Calculations on the borosilicate glass (BSG) wet-etch step in which aqueous OH⁻ cleaves the B–O bond of the model cluster [B(OH)F₂-OSiH₃]⁻ (dissociative mechanism, 3 additional explicit waters, etchant concentration 1 mol/L) with B3LYP-D4/C-PCM (remark: this method missed its lab check; continuum solvation is poor at so high a charge) yield a Gibbs free energy increase at 25 °C between the two points that define the ωB97M-V barrier of 88.4 kJ mol⁻¹. Calculations on the aqueous oxidation of the Si-Si bond of SiH2(OH)-Si(GeH3)3 (a cluster model of SiGe) by peracetic acid (reactants plus 3 explicit H2O, etchant conc. 1 M, multistep oxidative route) with B3LYP-D4/C-PCM (remark: this method missed its lab check) yield a Gibbs free energy increase at 25 °C between the two points that define the ωB97M-V barrier of 73.6 kJ mol⁻¹. With B3LYP-D4/C-PCM, we obtain for the breaking of the Si-O bond in a cluster model of SiO₂, Si(OSiH₃)F₂-OSiH₃, on reaction with HF in the aqueous phase (with 6 extra explicit water molecules and 1 M etchant, via an associative route) (remark: this method missed its lab check) a Gibbs free energy increase at 25 °C between the two points that define the ωB97M-V barrier of 62.7 kJ mol⁻¹. Calculations on the aqueous cleavage of the Si-C bond of Si(OH)F2-CH2SiH3 (a cluster model of SiC or SiCO) by water (3 further explicit waters, in pure water, associative path) with B3LYP-D4/C-PCM (remark: this method missed its lab check) yield a Gibbs free energy increase at 25 °C between the two points that define the ωB97M-V barrier of 171.9 kJ mol⁻¹. Calculations on splitting of Si(CH₃)(OH)₂–OSi(OH)₃ (a cluster mimicking low-k organosilica) at the Si–O bond by HF and H₃O⁺ acting together in water (3 extra explicit H2O, [preassociated etchant] = 1 M, associative mechanism) with B3LYP-D4/C-PCM (remark: this method missed its lab check) yield a Gibbs free energy increase at 25 °C between the two points that define the ωB97M-V barrier of 48.9 kJ mol⁻¹. With B3LYP-D4/C-PCM, we obtain for the breaking of the Ge-Si bond in a cluster model of SiGe, GeH₂(SiH₃)-SiH₃, on reaction with NH₃ in the aqueous phase (direct reaction in 1 M etchant without forming an adduct, 3 extra explicit solvent waters) (remark: this method missed its lab check; ωB97M-V's barriers for Ge and SiGe are far above those from measured etch rates) a Gibbs free energy increase at 25 °C between the two points that define the ωB97M-V barrier of 170.2 kJ mol⁻¹. Calculations on Si–Si scission by HF(aq) at Si(OH)₂-Si in a Si(100) cluster model (edge site, H-terminated Si10 cage) (with 3 extra explicit water molecules and 1 M etchant, via an associative route) with B3LYP-D4/C-PCM (remark: this method missed its lab check; the vibrations don't confirm a saddle) yield a Gibbs free energy increase at 25 °C between the two points that define the ωB97M-V barrier of 80.1 kJ mol⁻¹. Calculations on the aqueous cleavage of the Si-O bond of Si(CH2Cl)(OH)2-OSiH3 (a cluster model of a low-k film or a silane's monolayer) by F⁻ (with 3 extra explicit water molecules and 1 M etchant, via an associative route) with B3LYP-D4/C-PCM (remark: this method missed its lab check) yield a Gibbs free energy increase at 25 °C between the two points that define the ωB97M-V barrier of 77.1 kJ mol⁻¹.